DFT results

Hf₄Nb₂In₃C₃ in No. 15 | r²SCAN | nearest-neighbour bond length d(Nb–C): 2.19 Å | nearest-neighbour bond length d(Hf–C): 2.25 Å | nearest-neighbour bond length d(Hf–In): 3.08 Å
Y₄MgIn₂ in No. 166 | r²SCAN | nearest-neighbour bond length d(Y–In): 3.12 Å | nearest-neighbour bond length d(Y–Mg): 3.29 Å
Ca3N2 in Pbcn | r²SCAN | nearest-neighbour bond length d(Ca–N): 2.39 Å
MnAgAuAl in No. 216 | r²SCAN | nearest-neighbour bond length d(Ag–Al): 2.75 Å | nearest-neighbour bond length d(Mn–Ag): 2.75 Å | nearest-neighbour bond length d(Mn–Au): 2.75 Å
Sr2LaNi9 in R-3m | r²SCAN | dNN(Ni–Ni): 2.41 Å | nearest-neighbour bond length d(La–Ni): 2.92 Å | nearest-neighbour bond length d(Sr–Ni): 2.97 Å
TaPtCu in No. 44 | r²SCAN | nearest-neighbour bond length d(Ta–Pt): 2.69 Å | nearest-neighbour bond length d(Ta–Cu): 2.72 Å
Mg₅Ga₄Al in No. 123 | r²SCAN | nearest-neighbour bond length d(Mg–Ga): 2.94 Å | dNN(Al–Al): 2.99 Å
Li₂AgBiF₆ in No. 146 | r²SCAN | nearest-neighbour bond length d(Li–F): 1.91 Å | nearest-neighbour bond length d(Bi–F): 2.24 Å | nearest-neighbour bond length d(Ag–F): 2.40 Å
SrSnTeO6 in P-31c | r²SCAN | nearest-neighbour bond length d(Te–O): 1.94 Å | nearest-neighbour bond length d(Sn–O): 2.07 Å | nearest-neighbour bond length d(Sr–O): 2.55 Å
LaGdSi2I2 in P3m1 | r2SCAN+rVV10 | dNN(Si–Si): 2.41 Å | nearest-neighbour bond length d(Gd–Si): 3.02 Å | nearest-neighbour bond length d(La–Si): 3.12 Å | nearest-neighbour bond length d(Gd–I): 3.16 Å | nearest-neighbour bond length d(La–I): 3.26 Å
Sr₄Ag₉In₁₃ in No. 187 | r²SCAN | nearest-neighbour bond length d(Ag–In): 2.69 Å | nearest-neighbour bond length d(Sr–Ag): 3.46 Å
yttrium oxytelluride in No. 194 | r²SCAN | nearest-neighbour bond length d(Y–O): 2.26 Å | nearest-neighbour bond length d(Y–Te): 3.15 Å
HfIrPd₂ in No. 123 | r²SCAN | nearest-neighbour bond length d(Hf–Ir): 2.78 Å | dNN(Pd–Pd): 2.78 Å
Rb2CuAsCl6 in Fm-3m | r2SCAN+rVV10 | nearest-neighbour bond length d(Cu–Cl): 2.46 Å | nearest-neighbour bond length d(As–Cl): 2.51 Å | nearest-neighbour bond length d(Rb–Cl): 3.51 Å
NbV₅Ga₂ in No. 55 | r²SCAN | dNN(V–V): 2.54 Å | nearest-neighbour bond length d(V–Ga): 2.56 Å | nearest-neighbour bond length d(Nb–V): 2.62 Å
GdFeTeO6 in P-31c | r2SCAN+U | nearest-neighbour bond length d(Te–O): 1.93 Å | nearest-neighbour bond length d(Fe–O): 2.02 Å | nearest-neighbour bond length d(Gd–O): 2.34 Å